monoclinic Pt5Cu (C2/m, monoclinic), (110) facet, 8.0-Å-thick slab by DFT (r2SCAN) => work function 5.27 eV
rhombohedral RhNiSi4 (R-3m, rhombohedral), (11-20) facet, 5.8-Å-thick slab by DFT (r2SCAN) => work function 4.89 eV
MgZrNi2, (110) film, about 9 Å thick, with Zn for the outermost Mg by DFT (r2SCAN) => work function 3.93 eV
tetragonal MgSc2Fe (P4/mmm, tetragonal), (110) facet, 6.6-Å-thick slab by r²SCAN+rVV10 => work function 3.75 eV
Zr3Sn (Pm-3m), (111) surface, 7.6 Å film by v2-sregTM => work function 4.13 eV
HfTi2VO8, thin (001)-oriented layer, ca. 10 Å thick, in the ordered crystal's own setting, outermost O sites occupied by S by HISS (remark: doubtful: this k-mesh is coarse for a metal) => work function 6.36 eV
BaScZn2 (P4/mmm), (110) surface, 10.0 Å film by optB88-vdW => work function 1.71 eV
CaMgAgGa (F-43m), (110) surface, 7.3 Å film by r²SCAN+SOC => work function 3.54 eV
hexagonal IrAl6Si2 (P-62m, hexagonal), (10-10) facet, 11.5-Å-thick slab by DFT (PBEsol) (remark: doubtful) => work function 3.78 eV
orthorhombic W2Pt3Pd (Pmm2, orthorhombic), (110) facet, 6.8-Å-thick slab by DFT (r2SCAN) => work function 5.22 eV
Zr3S5Te, Br on the S site (site 1 of 2) in a sheet, 1 out of 20 by DFT (PBEsol) (remark: doubtful) => work function 5.04 eV
tetragonal Ta8Ni (I4/mmm, tetragonal), (110) facet, 6.7-Å-thick slab by optPBE-vdW => work function 4.94 eV